Computed values

According to DD-PBE0 on HSE06 geometries, a complex of C-site Cl and Si-site vanadium in 4H-SiC (4H polytype, charge +1, spin 3/2, on the quasi-cubic site of C and the quasi-cubic site of Si, about Cs symmetry, nucleus: Cl with 3 Si at 2.24 to 2.55 Å and 1 V at 2.35 Å, part of the defect, 2.35 Å from the atom with the most spin) (remark: the isotropic part lacks core polarization) has a ³⁵Cl isotropic hyperfine coupling constant of 27.6 MHz and an anisotropic ³⁵Cl hyperfine parameter b (A∥ = a + 2b) of 0.61 MHz.